First-principles data

ωB97X-D3(BJ) gives the gas-phase ligand exchange Sc(C2H5)2Cl + Zn(C2H5)2 → Sc(C2H5)3 + Zn(C2H5)Cl a Sc-Cl distance (reacting bond in the first reactant) of 2.34 Å, a Sc-Cl Mayer bond order (reacting bond in the first reactant) of 0.95, a Hirshfeld charge on the Sc in the first reactant of 0.55 e, a Zn-C distance (reacting bond in the second reactant) of 1.96 Å, a Zn-C Mayer bond order (reacting bond in the second reactant) of 0.97 and a Hirshfeld charge on the Zn in the second reactant of 0.48 e.